Computed values

1. CoPd8 [I4/mmm, no. 139], (100) slab, top layer a half-occupied layer of CoPd2, then 3 Pd: r2SCAN meta-GGA surface energy 1.85 J/m²
2. AgCu3F9 [P21/m, no. 11], (001) slab, top layer 2 F, then Ag: r2SCAN meta-GGA surface energy 0.62 J/m²
3. Mn2TiO6 [P-31m, no. 162], (10-11) slab, top layer O, then O and Mn: r2SCAN+U surface energy 1.19 J/m²
4. Y5Al4 [C2/m], (100) surface, ending in Y over Al: r2SCAN meta-GGA surface energy 1.05 J/m²
5. NdAu3Al7 [R-3c, no. 167], (0001) slab, top layer a half-occupied layer of Nd, then 3 Al: r2SCAN meta-GGA surface energy 1.64 J/m²
6. Sb2S3 [C2/m], (001) surface, ending in S over Sb: r2SCAN+rVV10 surface energy 0.18 J/m²
7. Cu2HgSiS4 [Pmn21, no. 31], (010) slab, top layer 2 S, then 2 Cu: r2SCAN meta-GGA surface energy 0.22 J/m²
8. Chevrel-phase YMo6S8 [R-3], (10-11) surface, ending in half a plane of Y over S: r2SCAN meta-GGA surface energy 0.63 J/m²
9. Mn3Se4 [P-1, no. 2], (011) slab, top layer Se, then Mn: r2SCAN meta-GGA surface energy 0.40 J/m²
10. Mn3Ru3ZnP4 [P-6m2, no. 187], (11-20) slab, top layer P, then Ru: r2SCAN meta-GGA surface energy 1.65 J/m²
11. Ni2B [I4/mcm], (211) surface, ending in B over Ni: r2SCAN meta-GGA surface energy 2.41 J/m²
12. La3CrN5 [I4/mcm, no. 140], (101) slab, top layer a half-occupied layer of N, then N and La: r2SCAN meta-GGA surface energy 1.08 J/m²